DFT results

PBE+D3(BJ) gives Ga₄TeSeS₂ in P3m1 (uniaxial ε_[11̄00] = +2%, ε⊥ = 0) a nearest-neighbor distance averaged over all atoms of 2.455 Å, a distance from selenium to the closest atom in its first coordination shell of 2.490 Å and a d_max from Se to its first coordination shell of 2.501 Å. DFT-PBEsol predicts that BaSnO3 in P63/mmc (on the lattice of BaTiO3) has a nearest-neighbor distance averaged over all atoms of 2.225 Å and a mean distance d_avg of the 6 nearest atoms from the Sn site of 2.062 Å. DFT-PBEsol gives InNa₂BC₂ in P6̄m2 (keeping the Na₂GaBC₂ lattice) (remark: doubtful) a nearest-neighbor distance averaged over all atoms of 2.090 Å and a mean distance d_avg of the 3 nearest atoms from the In site of 1.828 Å. DFT-PBEsol predicts that Ga3AlSb4 in Cm (+2.4% biaxial strain in the (001) plane, other dimensions held) has a nearest-neighbor distance averaged over all atoms of 2.683 Å, a distance from antimony to the closest atom in its first coordination shell of 2.675 Å and a d_max from Sb to its first coordination shell of 2.719 Å.